Calculated properties

Calculations on Ga substituting for Si (site 3 of 4) in SnGeSi4N8 (space group Pm) (1 in 8) with HSE06 yield a computed width of the largest electronic gap close to EF of 3.233 eV, a computed HOMO-LUMO energy gap ΔEHL of 0.000 eV, a total spin magnetic moment of the cell of 0.999 μB and a maximum local spin moment of 0.312 μB.

Calculations on Al substituting for B (site 1 of 2) in Ga3B4P7 (space group I-4m2) (12.5% Al) with HSE06 yield a computed width of the largest electronic gap close to EF of 1.072 eV and a computed HOMO-LUMO energy gap ΔEHL of 1.072 eV.

With HSE06, we obtain for the point defect Asᵢ⁰ in Ag2 As2 Ca1 Sr1 (space group #164) (24-atom simulation cell) a computed width of the largest electronic gap close to EF of 0.428 eV and a computed HOMO-LUMO energy gap ΔEHL of 0.000 eV.

Calculations on the point defect Si_As (site 1 of 2) in Al2 As3 Ga2 Sb1 (space group #35) (1/12 substitution) with WC yield a computed width of the largest electronic gap close to EF of 0.425 eV and a computed HOMO-LUMO energy gap ΔEHL of 0.000 eV.

With HSE06, we obtain for the point defect S_O (site 4 of 7) in Ge2 Na2 O7 Zr1 (space group #2) (1/14 substitution) a computed width of the largest electronic gap close to EF of 4.961 eV and a computed HOMO-LUMO energy gap ΔEHL of 4.961 eV.

Calculations on Bi substituting for W (next to 5 S and 1 Te) in a sheet of W2S3Te (1 in 12) with HISS yield a computed width of the largest electronic gap close to EF of 0.836 eV, a computed HOMO-LUMO energy gap ΔEHL of 0.836 eV, a total spin magnetic moment of the cell of 1 μB and a maximum local spin moment of 0.358 μB.

Calculations on Fr1 Rb1 Sb3 (space group #69) with mBEEF yield a computed width of the largest electronic gap close to EF of 0.436 eV and a computed HOMO-LUMO energy gap ΔEHL of 0.436 eV.

With LDA, we obtain for the point defect P_Ga⁰ (site 3 of 4) in As1 Ga7 In1 P7 (space group #8) (32-atom simulation cell) a computed width of the largest electronic gap close to EF of 0.523 eV and a computed HOMO-LUMO energy gap ΔEHL of 0.300 eV.